First-principles data

r2SCAN gives CsLiThF6 (P312, #149) an electron density-of-states effective mass of 0.71 mₑ, a conduction-band effective DOS at 300 K of 1.5e+19 cm⁻³, a spacing of the two lowest CBs of 0.43 eV, a hole effective mass mp* of 5.9 mₑ, a mh* (DOS) of 7.7 mₑ and an effective density of states at the valence band edge at 300 K of 5.3e+20 cm⁻³.
r2SCAN gives Ca5Y (P2/m, #10) a mean atoms-in-molecules (AIM) basin volume for Ca of 29.6 Å³ and a mean atoms-in-molecules (AIM) basin volume for Y of 89.5 Å³.